According to HSE06@PBE, GeSi₅ in P3̄m1 (uniaxial strain ∥ [0001]: -1%) has a calculated smallest direct gap of 1.695 eV.